Q: What does r²SCAN give for B-doped a-Ti0.50Si0.50/Si contact sample 13 (dopant on Si site 4, layer 1, coordination: 3 Ti + 3 Si)?
A: The volume increase due to the dopant is -20.0 Å³, the post-dopant-removal residual energy is -0.0092 eV and the magnitude of the volume change remaining once the dopant is removed is 11 Å³.